{"formula": "a free-standing (001) film of 6 cation layers cut from polar orthorhombic (Pca21) HfO2", "case": "polar axis c, 1×2 cell, with 2 × (OH⁻ added on the positive face and H⁺ added on the negative face), doped with 2 Nd for Hf and 1 O vacancy per 52 Å² cell, dopants in the outermost cation layer at the polarization's positive face", "xc": "r2SCAN on r2SCAN+rVV10 geometries", "remark": "not checked against measurements", "solution energy (taking up hexagonal Nd2O3 and giving off monoclinic HfO2) [eV per Nd]": -0.674}